{"compound": "amorphous W55P24Si21", "method": "DFT-r2SCAN", "remark": "a learned potential made the glass", "harmonic phonon specific heat at 100 K [J g⁻¹ K⁻¹]": 0.114, "harmonic phonon specific heat at 150 K [J g⁻¹ K⁻¹]": 0.150, "harmonic phonon specific heat at 200 K [J g⁻¹ K⁻¹]": 0.172, "harmonic phonon specific heat at 250 K [J g⁻¹ K⁻¹]": 0.186, "harmonic phonon specific heat at 300 K [J g⁻¹ K⁻¹]": 0.194, "harmonic phonon specific heat at 400 K [J g⁻¹ K⁻¹]": 0.204}
{"compound": "glassy Hf0.74Ge0.26O2", "method": "r2SCAN+rVV10", "remark": "a learned potential made the glass", "harmonic phonon specific heat at 100 K [J g⁻¹ K⁻¹]": 0.127, "harmonic phonon specific heat at 150 K [J g⁻¹ K⁻¹]": 0.189, "harmonic phonon specific heat at 200 K [J g⁻¹ K⁻¹]": 0.238, "harmonic phonon specific heat at 250 K [J g⁻¹ K⁻¹]": 0.276, "harmonic phonon specific heat at 300 K [J g⁻¹ K⁻¹]": 0.304, "harmonic phonon specific heat at 400 K [J g⁻¹ K⁻¹]": 0.340}
{"compound": "amorphous Si70Ge20Sr10 oxide", "method": "r2SCAN+rVV10", "remark": "a learned potential made the glass", "harmonic phonon specific heat at 500 K [J g⁻¹ K⁻¹]": 0.793, "harmonic phonon specific heat at 600 K [J g⁻¹ K⁻¹]": 0.840}
{"compound": "glassy Ti0.62Nb0.24Lu0.14O2.05", "method": "r2SCAN+rVV10", "remark": "a learned potential made the glass", "harmonic phonon specific heat at 500 K [J g⁻¹ K⁻¹]": 0.612, "harmonic phonon specific heat at 600 K [J g⁻¹ K⁻¹]": 0.634}
{"compound": "amorphous Ge36Sb16Te31Se17", "method": "r2SCAN+rVV10", "remark": "a learned potential made the glass", "harmonic phonon specific heat at 100 K [J g⁻¹ K⁻¹]": 0.194, "harmonic phonon specific heat at 150 K [J g⁻¹ K⁻¹]": 0.222, "harmonic phonon specific heat at 200 K [J g⁻¹ K⁻¹]": 0.234, "harmonic phonon specific heat at 250 K [J g⁻¹ K⁻¹]": 0.241, "harmonic phonon specific heat at 300 K [J g⁻¹ K⁻¹]": 0.244, "harmonic phonon specific heat at 400 K [J g⁻¹ K⁻¹]": 0.248}
{"compound": "glassy Ga0.39Zn0.39In0.22O1.305", "method": "r2SCAN+rVV10", "remark": "a learned potential made the glass", "harmonic phonon specific heat at 500 K [J g⁻¹ K⁻¹]": 0.525, "harmonic phonon specific heat at 600 K [J g⁻¹ K⁻¹]": 0.541}
{"compound": "glassy Al0.47Hf0.36La0.17O1.68", "method": "r2SCAN+rVV10", "remark": "a learned potential made the glass", "harmonic phonon specific heat at 500 K [J g⁻¹ K⁻¹]": 0.458, "harmonic phonon specific heat at 600 K [J g⁻¹ K⁻¹]": 0.476}
{"compound": "glassy Si0.91Zr0.09OxNy (N/(N+O) = 0.39)", "method": "r2SCAN+rVV10", "remark": "a learned potential made the glass", "harmonic phonon specific heat at 100 K [J g⁻¹ K⁻¹]": 0.205, "harmonic phonon specific heat at 150 K [J g⁻¹ K⁻¹]": 0.344, "harmonic phonon specific heat at 200 K [J g⁻¹ K⁻¹]": 0.466, "harmonic phonon specific heat at 250 K [J g⁻¹ K⁻¹]": 0.571, "harmonic phonon specific heat at 300 K [J g⁻¹ K⁻¹]": 0.659, "harmonic phonon specific heat at 400 K [J g⁻¹ K⁻¹]": 0.792}
{"compound": "glassy SiOxNy (N/(N+O) = 0.05)", "method": "r2SCAN+rVV10", "remark": "a learned potential made the glass; the cells have voids", "harmonic phonon specific heat at 500 K [J g⁻¹ K⁻¹]": 0.968, "harmonic phonon specific heat at 600 K [J g⁻¹ K⁻¹]": 1.04}
{"compound": "glassy Si0.82P0.18O2.09", "method": "r2SCAN+rVV10", "remark": "a learned potential made the glass", "harmonic phonon specific heat at 500 K [J g⁻¹ K⁻¹]": 0.965, "harmonic phonon specific heat at 600 K [J g⁻¹ K⁻¹]": 1.03}
{"compound": "glassy Hf0.88Te0.12O2", "method": "r2SCAN+rVV10", "remark": "a learned potential made the glass", "harmonic phonon specific heat at 500 K [J g⁻¹ K⁻¹]": 0.327, "harmonic phonon specific heat at 600 K [J g⁻¹ K⁻¹]": 0.338}
{"compound": "melt-quenched amorphous Cu58Mo42", "method": "DFT-r2SCAN", "remark": "a learned potential made the glass; the alloy has partly unmixed; some cells are partly ordered", "harmonic phonon specific heat at 100 K [J g⁻¹ K⁻¹]": 0.206, "harmonic phonon specific heat at 150 K [J g⁻¹ K⁻¹]": 0.259, "harmonic phonon specific heat at 200 K [J g⁻¹ K⁻¹]": 0.284, "harmonic phonon specific heat at 250 K [J g⁻¹ K⁻¹]": 0.297, "harmonic phonon specific heat at 300 K [J g⁻¹ K⁻¹]": 0.305, "harmonic phonon specific heat at 400 K [J g⁻¹ K⁻¹]": 0.313}
{"compound": "glassy SiOxNy (N/(N+O) = 0.15)", "method": "r2SCAN+rVV10", "remark": "a learned potential made the glass", "harmonic phonon specific heat at 100 K [J g⁻¹ K⁻¹]": 0.235, "harmonic phonon specific heat at 150 K [J g⁻¹ K⁻¹]": 0.385, "harmonic phonon specific heat at 200 K [J g⁻¹ K⁻¹]": 0.515, "harmonic phonon specific heat at 250 K [J g⁻¹ K⁻¹]": 0.627, "harmonic phonon specific heat at 300 K [J g⁻¹ K⁻¹]": 0.722, "harmonic phonon specific heat at 400 K [J g⁻¹ K⁻¹]": 0.867}
{"compound": "amorphous Ge32Se25Te24S19", "method": "r2SCAN+rVV10", "remark": "a learned potential made the glass", "harmonic phonon specific heat at 500 K [J g⁻¹ K⁻¹]": 0.305, "harmonic phonon specific heat at 600 K [J g⁻¹ K⁻¹]": 0.308}
{"compound": "glassy Ta0.74Hf0.26O2.37", "method": "r2SCAN+rVV10", "remark": "a learned potential made the glass", "harmonic phonon specific heat at 500 K [J g⁻¹ K⁻¹]": 0.339, "harmonic phonon specific heat at 600 K [J g⁻¹ K⁻¹]": 0.352}
{"compound": "glassy Si0.37B0.34P0.29O1.975", "method": "r2SCAN+rVV10", "remark": "a learned potential made the glass", "harmonic phonon specific heat at 100 K [J g⁻¹ K⁻¹]": 0.277, "harmonic phonon specific heat at 150 K [J g⁻¹ K⁻¹]": 0.426, "harmonic phonon specific heat at 200 K [J g⁻¹ K⁻¹]": 0.556, "harmonic phonon specific heat at 250 K [J g⁻¹ K⁻¹]": 0.667, "harmonic phonon specific heat at 300 K [J g⁻¹ K⁻¹]": 0.763, "harmonic phonon specific heat at 400 K [J g⁻¹ K⁻¹]": 0.914}
{"compound": "amorphous Sn64Zn25Ge11 oxide", "method": "r2SCAN+rVV10", "remark": "a learned potential made the glass", "harmonic phonon specific heat at 100 K [J g⁻¹ K⁻¹]": 0.171, "harmonic phonon specific heat at 150 K [J g⁻¹ K⁻¹]": 0.254, "harmonic phonon specific heat at 200 K [J g⁻¹ K⁻¹]": 0.319, "harmonic phonon specific heat at 250 K [J g⁻¹ K⁻¹]": 0.368, "harmonic phonon specific heat at 300 K [J g⁻¹ K⁻¹]": 0.404, "harmonic phonon specific heat at 400 K [J g⁻¹ K⁻¹]": 0.450}
{"compound": "amorphous Si65Na30B5 oxide", "method": "r2SCAN+rVV10", "remark": "a learned potential made the glass", "harmonic phonon specific heat at 100 K [J g⁻¹ K⁻¹]": 0.326, "harmonic phonon specific heat at 150 K [J g⁻¹ K⁻¹]": 0.485, "harmonic phonon specific heat at 200 K [J g⁻¹ K⁻¹]": 0.611, "harmonic phonon specific heat at 250 K [J g⁻¹ K⁻¹]": 0.714, "harmonic phonon specific heat at 300 K [J g⁻¹ K⁻¹]": 0.799, "harmonic phonon specific heat at 400 K [J g⁻¹ K⁻¹]": 0.927}
{"compound": "glassy Ge50S30Sb14Si6", "method": "r2SCAN+rVV10", "remark": "a learned potential made the glass", "harmonic phonon specific heat at 100 K [J g⁻¹ K⁻¹]": 0.227, "harmonic phonon specific heat at 150 K [J g⁻¹ K⁻¹]": 0.287, "harmonic phonon specific heat at 200 K [J g⁻¹ K⁻¹]": 0.320, "harmonic phonon specific heat at 250 K [J g⁻¹ K⁻¹]": 0.340, "harmonic phonon specific heat at 300 K [J g⁻¹ K⁻¹]": 0.352, "harmonic phonon specific heat at 400 K [J g⁻¹ K⁻¹]": 0.366}
{"compound": "glassy As31Ge24Se37Te8", "method": "r2SCAN+rVV10", "remark": "a learned potential made the glass", "harmonic phonon specific heat at 500 K [J g⁻¹ K⁻¹]": 0.305, "harmonic phonon specific heat at 600 K [J g⁻¹ K⁻¹]": 0.307}
{"compound": "glassy Hf0.56La0.35Si0.09O1.825", "method": "r2SCAN+rVV10", "remark": "a learned potential made the glass", "harmonic phonon specific heat at 100 K [J g⁻¹ K⁻¹]": 0.138, "harmonic phonon specific heat at 150 K [J g⁻¹ K⁻¹]": 0.199, "harmonic phonon specific heat at 200 K [J g⁻¹ K⁻¹]": 0.244, "harmonic phonon specific heat at 250 K [J g⁻¹ K⁻¹]": 0.278, "harmonic phonon specific heat at 300 K [J g⁻¹ K⁻¹]": 0.302, "harmonic phonon specific heat at 400 K [J g⁻¹ K⁻¹]": 0.334}
{"compound": "glassy Zr0.36Hf0.26Nb0.23Al0.15O2.04", "method": "r2SCAN+rVV10", "remark": "a learned potential made the glass", "harmonic phonon specific heat at 500 K [J g⁻¹ K⁻¹]": 0.487, "harmonic phonon specific heat at 600 K [J g⁻¹ K⁻¹]": 0.505}
{"compound": "amorphous Al54B25Si16Sr5 oxide", "method": "r2SCAN+rVV10", "remark": "a learned potential made the glass", "harmonic phonon specific heat at 100 K [J g⁻¹ K⁻¹]": 0.256, "harmonic phonon specific heat at 150 K [J g⁻¹ K⁻¹]": 0.411, "harmonic phonon specific heat at 200 K [J g⁻¹ K⁻¹]": 0.547, "harmonic phonon specific heat at 250 K [J g⁻¹ K⁻¹]": 0.661, "harmonic phonon specific heat at 300 K [J g⁻¹ K⁻¹]": 0.756, "harmonic phonon specific heat at 400 K [J g⁻¹ K⁻¹]": 0.895}
{"compound": "glassy B0.5Si0.29Zn0.14P0.07O1.645", "method": "r2SCAN+rVV10", "remark": "a learned potential made the glass", "harmonic phonon specific heat at 500 K [J g⁻¹ K⁻¹]": 0.971, "harmonic phonon specific heat at 600 K [J g⁻¹ K⁻¹]": 1.04}